formula, system, theory, remark, result
amorphous HfO2 with 6.7 OH/nm², "reaction [C5H7O2]* + HfCp2Cl2 → Cl* + [C5H7O2]Hf(C5H5)2Cl* (HfCp2Cl2 = dichlorobis(cyclopentadienyl)hafnium) at a full inhibitor layer of acetylacetone (enol) (bound by Hacac + OH* → C5H7O2* + H2O; 3.3 per nm²), 1.19 nm² of surface per supercell", optB88-vdW//r²SCAN+rVV10, not checked against measurements; one patch of a glass that a learned potential made, energy of the adsorbed products relative to the separated reactants -0.15 eV
CH3CH_ads → CH3C_ads + H_ads on silicon-terminated TaSi2(10-12), -, r²SCAN+rVV10//rev-vdW-DF2, not checked against measurements, energy of reaction with all species adsorbed separately -0.30 eV
the reaction TiF* → Ti* + F* on Al-terminated Al3Ti(110), -, RPBE//rev-vdW-DF2, this method puts whole depositions too far uphill, energy of reaction with all species adsorbed separately 1.05 eV
the reaction CO* → C* + O* on Si-terminated CoSi2(111) precovered with 16.1 Si per nm², 1.12 nm² cell, r²SCAN+rVV10//rev-vdW-DF2, not checked against measurements; the surface itself rearranges, energy of reaction with all species adsorbed separately -0.05 eV
reaction Al(Me-amd)(CH3)* → Al(CH3)* + Me-amd* on Al-terminated θ-CuAl2(001), "Me-amd: N,N'-dimethylacetamidinate", r²SCAN+rVV10//rev-vdW-DF2, this method puts whole depositions too far uphill, energy of reaction with all species adsorbed separately 0.23 eV
Ru(0001) whose terrace holds 4.0 Cl atoms per nm², "etch step *RuCl3 + *Cl → RuCl4(g) (the Ru is an adatom, and takes Cl from the terrace), periodic surface cell, 1.01 nm² in area", rev-vdW-DF2//r²SCAN+rVV10, not checked against measurements; a structure isn't fully relaxed; its electronic state is in doubt; the open-shell product is less sure, ΔE to the separated products 5.80 eV
"H-covered Si(001)-2×1, with its top three layers of Ge", "reaction H* + H* → H2(g) (recombinative desorption) at neighbouring atoms of two dimers in one row (Ge-H and Ge-H), slab model with a 2.36 nm² lateral cell", r²SCAN+rVV10, not checked against measurements, "E_rxn to fully separated products 1.68 eV; ΔE_rxn (adsorbed products, before desorption) 1.69 eV; product desorption energy -0.01 eV"
dissociation of adsorbed CH3CCHC into adsorbed CH2CCHC and H on the Al/Ir-terminated IrAl(110) surface, -, rev-vdW-DF2, not checked against measurements, energy of reaction with all species adsorbed separately -0.18 eV
clean TiN (100) facet, "reaction Hthd → thd* + H* (by O-H scission, with the H going to the surface's N; Hthd = 2,2,6,6-tetramethyl-3,5-heptanedione (enol)), 1.78 nm² of surface per supercell", r²SCAN+rVV10, not checked against measurements, energy of the adsorbed products relative to the separated reactants -2.04 eV
otherwise H-terminated GaN(0001) with one Mg atom substituted at the nearest equivalent top-layer site not bonded to the reaction site, "reaction CH3* + H* → CH4(g) (recombinative desorption) at two neighbouring top atoms (Ga-CH3 and Ga-H), three-quarters of the surface atoms H-terminated, A = 1.05 nm² per cell", RPBE//r²SCAN+rVV10, not checked against measurements; other bonds change too; the surface rearranged as it relaxed, "E_rxn to fully separated products -0.49 eV; ΔE_rxn (adsorbed products, before desorption) -0.31 eV"
the reaction SiHF3* → SiHF2* + F* on Si-terminated PtSi(011) (axes b < a < c), -, RPBE//rev-vdW-DF2, not checked against measurements, energy of reaction with all species adsorbed separately -0.92 eV
CH2C_ads → CHC_ads + H_ads on aluminum-terminated Al3Ta(110), -, rev-vdW-DF2, not checked against measurements, energy of reaction with all species adsorbed separately 0.80 eV
noncrystalline SiO2 with a surface Si-CH3 concentration of 4.1 per nm², "reaction HfCp(NMe2)3 → Hf(C5H5)(NMe2)2* + NMe2* (opening one of the surface's Si-O bonds; HfCp(NMe2)3 = (cyclopentadienyl)tris(dimethylamido)hafnium), 1.45 nm² of surface per supercell", rev-vdW-DF2//r²SCAN+rVV10, not checked against measurements; may include the release of crowding strain; one patch of a glass that a learned potential made; the slab may have a lower form, energy of the adsorbed products relative to the separated reactants -0.21 eV
"SiN(CH3)2* + H* → HN(CH3)2* + Si* on CoSi (100), mixed Co–Si terminated surface", -, RPBE//rev-vdW-DF2, not checked against measurements, energy of reaction with all species adsorbed separately -0.50 eV
clean silicon (100) surface with p(2×2) ordering of buckled dimers, "reaction PCl3 → PCl2* + Cl*, 1.18 nm² of surface per supercell", optB88-vdW//r²SCAN+rVV10, not checked against measurements, energy of the adsorbed products relative to the separated reactants -3.13 eV
the reaction MoCl5* + SiH3* → MoCl4* + SiH3Cl* on Si-terminated tetragonal MoSi2(112), -, optB88-vdW//rev-vdW-DF2, this method puts whole depositions too far uphill, energy of reaction with all species adsorbed separately 0.60 eV
the reaction Ni(EtCp)* + H* → Ni* + EtCpH* on Al/Ni-terminated NiAl(110), EtCpH: 1-ethylcyclopentadiene, RPBE//rev-vdW-DF2, this method puts whole depositions too far uphill, energy of reaction with all species adsorbed separately 1.71 eV
pristine Mo(110), "reaction MoCl5 → MoCl4* + Cl* at a full inhibitor layer of C6H6 (bound by C6H6 → C6H5* + ½ H2; 2.6 per nm²), less one molecule per cell,, 1.54 nm² of surface per supercell", r²SCAN+rVV10, not checked against measurements, energy of the adsorbed products relative to the separated reactants -6.33 eV
the reaction SiH2Cl2* → SiH2Cl* + Cl* on Cu(111), -, RPBE//rev-vdW-DF2, not checked against measurements, energy of reaction with all species adsorbed separately -0.27 eV
pristine W(110), "reaction [C2H5O]* + HfCl4 → Cl* + [C2H5O]HfCl3 at a full inhibitor layer of ethanol (bound by EtOH → C2H5O* + ½ H2; 6.7 per nm²), 1.48 nm² of surface per supercell", rev-vdW-DF2//r²SCAN+rVV10, not checked against measurements; the separated products may be too high, reaction energy from the separated reactants to the separated products -0.59 eV
the reaction Co(acac)2* → Co(CH3C(O)CHC(CH2)O)(acac)* + H* on Co(0001), acac: acetylacetonate, RPBE//rev-vdW-DF2, this method puts whole depositions too far uphill, energy of reaction with all species adsorbed separately -0.11 eV
elementary step CH3NH* → CH3* + NH* on the Ru/Si-terminated (110) surface of RuSi in the CsCl structure type, -, rev-vdW-DF2, not checked against measurements, energy of reaction with all species adsorbed separately -0.03 eV
the reaction CH3C(CH2)(CH3)N* → CH3C(CH2)CH3* + N* on Mo/N-terminated β-Mo2N(001), -, optB88-vdW//rev-vdW-DF2, not checked against measurements, energy of reaction with all species adsorbed separately -0.38 eV
PH2(ads) → PH(ads) + H(ads) on the Rh(111) surface, -, RPBE//rev-vdW-DF2, not checked against measurements, energy of reaction with all species adsorbed separately -0.58 eV